crystal  case  functional  remark  net W growth per cycle (100 °C) [atoms/nm²]  net W growth per cycle (200 °C) [atoms/nm²]  net W growth per cycle (300 °C) [atoms/nm²]
thermal ALD of tungsten films on W(110) from W(CH3)6, with O3 as the second reactant  doses: 10 Pa for 2 s then 100 Pa for 10 s, with 5 s purges  a mean-field microkinetic model on RPBE//rev-vdW-DF2 (worse than guessing on published processes)  this model missed its lab check; the growth of metal is probably false, as such processes give oxides; the model has no sink for the precursor's carbon, so any that stays limits growth; saturation is unsure, as dense layers rebuild the surface; no growth of W, with solid WO3 favoured; that may be false, as this functional puts deposition too far uphill  0.00  0.00  0.00